Sr4As2BrCl (P2/m) by r²SCAN+rVV10 -> net moment 0.00 μB/atom
Li2HF (R-3m) by DFT (r2SCAN) -> net moment 0.00 μB/atom
NaAu3Bi2 (P3m1) by DFT (PBE) -> net moment 0.00 μB/atom
LaCu5PO (I4/mmm) by r²SCAN+rVV10 -> net moment 0.00 μB/atom
NaPtGe (Pnma) by DFT (r2SCAN) -> net moment 0.00 μB/atom
BaBi2S4 (Pnma) by DFT (r2SCAN) -> net moment 0.00 μB/atom
HfRhSi (Pnma) by DFT (PBEsol) -> net moment 0.00 μB/atom
GaAlCl4 (I41/a) by r²SCAN+D4 -> net moment 0.00 μB/atom
PtAu (R-3m) by DFT (r2SCAN) -> net moment 0.00 μB/atom
NaMgSbO4 (Imma) by DFT (r2SCAN) -> net moment 0.00 μB/atom
Y2RuSi3 (P6/mmm) by r²SCAN+rVV10 -> net moment 0.00 μB/atom
lead titanium oxide (R3m) by hybrid DFT (HSE06) -> net moment 0.00 μB/atom